Computed values

r2SCAN+rVV10 gives CuSnBr3 [No. 12] an electron effective mass at 4° from the a axis of 0.43 m0, an effective mass of electrons along the crystallographic b axis of 0.73 m0 and an electron effective mass at 4° from the normal to the ab plane of 11 m0.
r2SCAN+rVV10 predicts that DyCo(CN)6·4H2O [No. 63] has an electron m* (∥ c) of 15 m0, an effective mass of electrons along the crystallographic b axis of 22 m0 and a conduction-band effective mass along a of 36 m0.
r2SCAN+U gives orthorhombic NdCrO3 an effective mass of electrons along the crystallographic b axis of 0.89 m0, an electron m* (∥ c) of 1.3 m0 and a conduction-band effective mass along a of 1.3 m0.
r2SCAN+rVV10 gives CsLaZnSe3 [No. 63] a conduction-band effective mass along a of 0.26 m0, an electron m* (∥ c) of 0.39 m0 and an effective mass of electrons along the crystallographic b axis of 0.99 m0.
r²SCAN gives LaY15O24 [No. 5] an electron effective mass at 17° from the a axis of 0.60 m0, an effective mass of electrons along the crystallographic b axis of 0.61 m0 and an electron effective mass at 17° from the normal to the ab plane of 0.62 m0.
r²SCAN predicts that NaAc4AuO8 [No. 65] has a conduction-band effective mass along a of 0.56 m0 and an electron m* (∥ c) of 0.57 m0.
r2SCAN+U predicts that Sr2CrSbO6 [C2/m] has a m_n* at 9° to the bc-plane normal of 0.68 m0, an effective mass of electrons along the crystallographic b axis of 0.74 m0 and a conduction-band effective mass at 9° from the c axis of 0.76 m0.
r2SCAN+rVV10 predicts that C5H11N13O7 [No. 2] has an electron effective mass m* along a direction tilted 22° from the reciprocal axis b* of 7.6 m0, an electron effective mass m_e* at 26° to [111] of 19 m0 and an electron effective mass m_e* at 15° to [10−1] of 33 m0.
r2SCAN+U+rVV10 gives Ti3Br7Cl [Cm] a conduction-band effective mass along a of 1.6 m0 and an effective mass of electrons along the crystallographic b axis of 8.1 m0.
r²SCAN predicts that RbRa2AtO6 [No. 148] has an effective mass of electrons in the (001) plane of 0.66 m0 and an electron m* (∥ c) of 0.72 m0.
r2SCAN+U predicts that CuMg14NiO16 [Pmmm] has a conduction-band effective mass along a of 1.0 m0 and an effective mass of electrons along the crystallographic b axis of 17 m0.
r2SCAN+rVV10 predicts that LiAl2(OH)6Br [No. 193] has an effective mass of electrons in the (001) plane of 0.47 m0 and an electron m* (∥ c) of 0.57 m0.
r2SCAN+rVV10 gives GaAl2Te3 [No. 12] an effective mass of electrons along the crystallographic b axis of 0.20 m0, an electron effective mass m_e* at 19° to [101] of 0.32 m0 and an electron effective mass m_e* at 10° to [10−1] of 0.59 m0.
r2SCAN+rVV10 gives In2GaAlS4 [No. 82] an effective mass of electrons in the (001) plane of 0.37 m0 and an electron m* (∥ c) of 0.47 m0.
r²SCAN predicts that NaIrAsO6 [No. 163] has an effective mass of electrons in the (001) plane of 1.2 m0.
r2SCAN+rVV10 predicts that BaHgGeSe4 [No. 40] has an electron m* (∥ c) of 0.42 m0, a conduction-band effective mass along a of 0.44 m0 and an effective mass of electrons along the crystallographic b axis of 0.61 m0.
r2SCAN+rVV10 gives MgCdTe2 [R3m] an effective mass of electrons in the (001) plane of 0.14 m0 and an electron m* (∥ c) of 0.18 m0.
r2SCAN+rVV10 predicts that Cs2Li2PaSe4 [No. 12] has an effective mass of electrons along the crystallographic b axis of 3.2 m0 and an electron m* (∥ c) of 12 m0.
r2SCAN+rVV10 gives C18H10BF2N3 [No. 2] an electron effective mass m_e* at 15° to [11−1] of 1.7 m0, a m_n* at 25° to the bc-plane normal of 4.5 m0 and an electron effective mass m_e* at 21° to [011] of 6.2 m0.
r2SCAN+rVV10 predicts that K2GaI5 [I4mm] has an effective mass of electrons in the (001) plane of 0.37 m0 and an electron m* (∥ c) of 1.3 m0.
r²SCAN predicts that RhRuTaO6 [No. 102] has an effective mass of electrons in the (001) plane of 6.8 m0 and an electron m* (∥ c) of 6.4 m0.
r²SCAN gives RbNa3Li12Si4O16 [No. 87] an effective mass of electrons in the (001) plane of 0.55 m0 and an electron m* (∥ c) of 0.58 m0.
r2SCAN+rVV10 predicts that Ag3BiSe3 [No. 161] has an effective mass of electrons in the (001) plane of 0.37 m0 and an electron m* (∥ c) of 0.49 m0.
r2SCAN+rVV10 gives Ca3GeSe4 [No. 25] an electron m* (∥ c) of 0.23 m0, a conduction-band effective mass along a of 0.36 m0 and an effective mass of electrons along the crystallographic b axis of 5.6 m0.